Computed values

Compound & Space group & Method & Formation energy from the elements [eV atom⁻¹] \\
\hline
monoclinic LiCuIn₂TeSe₃ & Cm & GGA-PBEsol & -0.56 \\